DFT results

crystal	case	method	remark	result
bare Al(111)	surface Al atom (bonded to 9 Al, and to O of the adsorbate; level with the adsorbate-free surface's top heavy atom; one of 4 alike) beside the adsorbed product of the step O2 → O* + O* (O2 dissociates at its O-O bond), coverage 0.91 per nm²	RPBE ΔSCF on r2SCAN+rVV10 geometries	its lab check passed, but had no case like this; the product may have lower forms	core-level Al 2p3/2 binding energy (from the Fermi level, calibrated to one measured line) 73.07 eV; core-level Al 2p3/2 binding-energy shift (relative to the substrate's own line) 0.42 eV
fluorinated α-Al2O3(0001), with 15.3 bridging F per nm²	surface Al atom (bonded to 2 F and 3 O, and to C of the adsorbate; 0.8 Å below the adsorbate-free surface's top heavy atom) beside reacted CH2 (turned into CH2F (with F from the slab, on Al)), coverage 0.73 per nm²	HSE06 ΔSCF on r2SCAN+rVV10 geometries	its lab check passed, but had no case like this; its calibration, in a metal, may not carry over; other products may be lower	core-level Al 2p3/2 binding energy (from the vacuum level of the adsorbate-free surface, calibrated to one measured line) 81.24 eV
bare (10-10) face of AlN	surface Al atom (bonded to 3 N, and to O of the adsorbate; level with the adsorbate-free surface's top heavy atom; Al-N 1.78 to 1.87 Å, Al-adsorbate O 1.97 Å) beside intact adsorbed CoCp(CO)2, 1.08 nm⁻² coverage	HSE06 ΔSCF on r2SCAN+rVV10 geometries	its lab check passed, but had no case like this; its calibration, in a metal, may not carry over	core-level Al 2p3/2 binding energy (from the vacuum level of the adsorbate-free surface, calibrated to one measured line) 78.01 eV